Computed values

| formula | space group | case | experiment | theory | remark | theoretical band gap [eV] |
|---|---|---|---|---|---|---|
| AgSbSe | Pnma, no. 62 | (0 1 0) slab, film thickness 4.3 Å | - | LDA | - | 0.42 |
| Pt-Ag compound Pt8Ag | P-31m, no. 162 | - | - | PBEsol | - | 0.00 |
| magnesium titanium indium nitride MgTi4InN2 | P-6m2, no. 187 | - | - | HISS | - | 0.00 |
| Nb-Mo-W-Al compound Nb3MoWAl | Cm, no. 8 | - | - | HSE12s | - | 0.00 |
| La2RhPdGe4 | Amm2 | - | - | HSE06 | - | 0.00 |
| barium aluminum telluride BaAl2Te4 | P4/nbm, no. 125 | (1 0 0) slab, film thickness 12.7 Å | - | PBEsol | - | 1.82 |
| Ca-Ag compound Ca2Ag | I4/mmm, no. 139 | (1 0 0) slab, film thickness 7.3 Å | - | HISS | - | 0.00 |
| HfTaVC2 | R3m | (11-20) surface, 9.3 Å film | - | r2SCAN | - | 0.00 |
| MoCo2Al | P4/mmm | (110) surface, 9.5 Å film | - | rev-vdW-DF2 | - | 0.00 |
| Ir-Au-Zn compound Ir2AuZn3 | P4/mmm, no. 123 | (1 1 0) slab, film thickness 6.5 Å | - | HSE06 | - | 0.00 |
| AsSeCl | C2/m, no. 12 | ultrathin sheet, 1L | - | r2SCAN+D3(BJ) | - | 1.37 |
| Ca-Ag-Ga compound CaAgGa4 | C2/m, no. 12 | - | - | r2SCAN+SOC | - | 0.00 |
| Ca4Mg2As2BiSb | Cm, no. 8 | - | - | GW (G0W0@HSE06) | - | 1.84 |
| Mg-Cu-Zn compound MgCu2Zn4 | I4/mmm, no. 139 | - | - | HSE12s | - | 0.00 |
| Ti3VC2N2 | C2/m | (010) surface, 4.5 Å film | - | LDA | - | 0.00 |
| Fe-Ir-Rh compound FeIr2Rh | Pmm2, no. 25 | - | - | rev-vdW-DF2 | not the ground state | 0.00 |
| Ti-Co-Cu compound Ti4CoCu3 | I4mm, no. 107 | - | - | HSE06 | - | 0.00 |
| Sc6GeS5 | C2/m | (010) surface, 5.5 Å film | - | HSE12s | - | 0.00 |
| orthorhombic PtSi | Pnma | (110) surface, 6.1 Å film | bulk PtSi (B31, Pnma): band gap = 0 eV (a metal, no gap) | HSE06 | - | 0.00 |
| Rh-Ni compound RhNi | I41/amd, no. 141 | - | - | HSE06 | - | 0.00 |
| Ni-Sn compound Ni2Sn3 | R-3c, no. 167 | (10-11) slab, film thickness 10.5 Å | - | BLYP | - | 0.00 |
| Ti2W | P21/m | (010) surface, 6.7 Å film | - | PBEsol | - | 0.00 |
| Pt-Ni-Ag-Al compound PtNiAgAl3 | P3m1, no. 156 | (11-20) slab, film thickness 4.3 Å | - | r2SCAN | - | 0.00 |
| zircon-type GdCrO4 | - | (1 1 0) slab, film thickness 5.1 Å | - | HSE06 | doubtful | 2.36 |
| Be4ZnCd3S2Te6 | Fmm2 | - | - | HSE06 | - | 2.06 |
| Ru-Pt compound Ru6Pt | R-3m, no. 166 | (11-20) slab, film thickness 5.4 Å | - | HSE06 | - | 0.00 |
| Ga2SiSe | I-42d | (110) surface, 8.0 Å film | - | HSE06 | - | 1.51 |
| Rh-Pt-In compound Rh2PtIn | I4/mmm, no. 139 | (1 0 0) slab, film thickness 4.0 Å | - | HISS | - | 0.00 |
| scandium copper oxide Sc3CuO | Cmcm, no. 63 | (1 1 0) slab, film thickness 6.3 Å | - | HISS | - | 0.00 |
| magnesium scandium tin oxide MgSc2SnO6 | - | (10-10)-cut slab, ca. 9 Å thick, in the ordered crystal's own setting | - | HSE06 | - | 2.55 |
| InGa3Se3S | Pm, no. 6 | ultrathin sheet, 1L | - | GW (G0W0@PBEsol) | - | 3.38 |
| Ti-V-Cr-Cu compound Ti6V6CrCu2 | Fmmm, no. 69 | - | - | PBEsol | - | 0.00 |